HSE06 gives GaIn2Ni3Co3Hf3 (#44) (remark: doubtful: it includes the strain energy of another functional's geometry) a formation energy referenced to the F-43m phases of HfCoNiIn and HfCoNiGa of -93.72 meV per atom.